Simulation summary

r2SCAN+rVV10 predicts that (cyclopentadienyl)tris(dimethylamido)hafnium adsorbed on a full inhibitor layer of 1,2,4-triazole (bound by triazole + OH* → C2H2N3* + H2O; 3.4 per nm²) on a-SiO2 with a surface OH coverage of 4.1 per nm² (1.45 nm² cell) (remark: not checked against measurements; one patch of a glass that a learned potential made; the slab has a lower form) has a molecular adsorption energy (negative if bound) of -0.91 eV.

HSE06-D3(BJ)//r2SCAN+rVV10 gives (benzene)(1,3-cyclohexadiene)ruthenium adsorbed on a full inhibitor layer of acetic acid (bound by AcOH + NH2* → C2H3O2* + NH3; 4.3 per nm²) on a-Si3N4 with 4.3 NH2/nm² and 4.3 NH/nm² (1.16 nm² cell) (remark: not checked against measurements; one patch of a glass that a learned potential made; the slab has a lower form) a molecular adsorption energy (negative if bound) of -0.85 eV.

rev-vdW-DF2//r2SCAN+rVV10 predicts that MoO2Cl2 adsorbed on a full inhibitor layer of butanal (bound by butanal → C4H7O* + ½ H2; 4.0 per nm²), less one molecule per cell, on bare W(110) (1.48 nm² cell) (remark: not checked against measurements) has a molecular adsorption energy (negative if bound) of -3.67 eV.

rev-vdW-DF2//r2SCAN+rVV10 predicts that tetrakis(dimethylamido)titanium adsorbed on a full inhibitor layer of acetylacetone (enol) (bound by Hacac → C5H7O2* + ½ H2; 2.5 per nm²), less one molecule per cell, on clean Ru(0001) (1.57 nm² cell) (remark: not checked against measurements) has a molecular adsorption energy (negative if bound) of -0.77 eV.